Computed values

| compound | case | functional | remark | highest spin moment of any atom [μB] |
|---|---|---|---|---|
| orthorhombic perovskite NaCoF<sub>3</sub> | (100)-oriented surface, 5.6 Å thick | r2SCAN meta-GGA | not the ground state | 2.614 |